Calculated properties

Within r²SCAN+rVV10, Dy3Co3Zn in Cmcm, orthorhombic is found to have a mean atomic volume of 18 Å³/atom. Within r²SCANh, In7Ga24VN32 in P-43m, cubic is found to have a mean atomic volume of 12 Å³/atom. Within r²SCAN+rVV10, Hg8Pb in I4/mmm, tetragonal is found to have a mean atomic volume of 25 Å³/atom. GaTaO4 in Pnc2 was studied in DFT-r2SCAN, where its mean atomic volume equals 11 Å³/atom. Within DFT-r2SCAN, LuMg8Sb7F40 in P1, triclinic (spin-restricted) is found to have a mean atomic volume of 14 Å³/atom. Sc2CS in R-3m, rhombohedral was studied in DFT-r2SCAN, where its mean atomic volume equals 15 Å³/atom. ScTi3C4 in Pm-3m, cubic was studied in DFT-r2SCAN, where its mean atomic volume equals 11 Å³/atom. Within DFT-HSE06, Ga2Al2C3 in R-3m is found to have a mean atomic volume of 12 Å³/atom. B16As8P7N in I-4 was studied in r²SCANh, where its mean atomic volume equals 12 Å³/atom. Sc8C3N in R-3m, rhombohedral was studied in DFT-r2SCAN, where its mean atomic volume equals 17 Å³/atom. LuCu2O4 in I41/a, tetragonal was studied in DFT-HSE06, where its mean atomic volume equals 11 Å³/atom. Within DFT-r2SCAN, MnAl2 in P4/mmm, tetragonal is found to have a mean atomic volume of 15 Å³/atom.